First-principles data

ordered MoS0.5Se0.5Te in Cm, two-dimensional crystal, 4 layers by DFT (LDA) (remark: doubtful) => E_vac − E_CBM 4.6 eV
TiF in R-3m by HSE06+D3(BJ) => near-Fermi-level density of states (DOS, window half-width ≈ 0.2 eV) 0.254 states/eV per atom, average electron speed at the Fermi level 1.406 10⁵ m/s
Mg3Zn3S5Se in P1 by MACE-MPA-0 (machine-learned potential) => bulk modulus 60 GPa
Y4Ir2Pd in C2/m by DFT-r2SCAN => a 8.370 angstrom, b 4.833 angstrom, cell parameter along the c axis 8.373 angstrom, theoretical density 8.805 g/cm³, ⟨d_NN⟩ 2.935 angstrom, mean separation ⟨d⟩ between iridium and its 8 closest neighbors 2.960 angstrom
NiAgCu2 in I4/mmm by EAM (force field) => second-order elastic constant C44 44.69 GPa, VRH Poisson's ratio 0.414, longitudinal sound speed in the polycrystalline material 3.924 km/s, polycrystalline shear wave velocity 1.502 km/s, Debye temperature from elastic constants 213.9 K
NiZnAs in P4/nmm, neutral Zn-on-Ni antisite, 24-atom cell by DFT-r2SCAN => average outward relaxation of the first-neighbor shell around the defect 0.036 angstrom, maximum host-atom displacement 0.103 angstrom
RhCoZnGa in F-43m, neutral rhodium-on-cobalt antisite, 32-atom cell by r²SCAN+rVV10 => near-Fermi-level density of states (DOS, window half-width ≈ 0.4 eV) 0.436 states/eV per atom
YPtP in P-6m2, (11-20) surface, 8.2 Å film by v2-sregTM => near-Fermi-level density of states (DOS, window half-width ≈ 0.2 eV) 0.346 states/eV per atom
CaRuP in P4/nmm by DFT-HSE06 (remark: doubtful: it includes the strain energy of another functional's geometry) => ΔE_f -0.9 eV per atom
MnSbSe2Br in Pnma, (0 1 0) facet, 7.9 Å film by DFT-r2SCAN (remark: not the ground state) => net magnetic moment μ 1.0 μB/atom
ordered K0.2Na0.8I in Immm, strontium replacing potassium, 1 in 5 by DFT-r2SCAN => a 4.665 angstrom, b 6.671 angstrom, cell parameter along the c axis 23.40 angstrom, average bond length at the dopant site (6 nearest neighbors) 3.301 angstrom, per-atom volume change ΔV/V_0 1.246 %
SrRh2As2 in P21/c, La substituting for Sr, 1 in 8 by MACE-MPA-0 (machine-learned potential) => energy of substitution -0.5 eV
Ag4ZnIn2 in C2/m, (100) surface, 17.4 Å film by DFT-PBEsol => near-Fermi-level density of states (DOS, window half-width ≈ 0.2 eV) 0.292 states/eV per atom
Ti3Cr2Si3 in P6_3/mcm, neutral hydrogen in an interstitial position, 32-atom cell by r²SCAN+rVV10 (remark: doubtful: the average over energy may be far from the value at the Fermi level itself, and can even change the other way) => near-Fermi-level density of states (DOS, window half-width ≈ 0.4 eV) 0.720 states/eV per atom
CaIrSn in P4/nmm, (1 0 0) facet, 11.0 Å film by DFT (LDA) => vacuum work function 3.2 eV
AmCl3 in P63/m, (0001) surface, 8.2 Å film by DFT-PBEsol (remark: doubtful) => vacuum work function 6.1 eV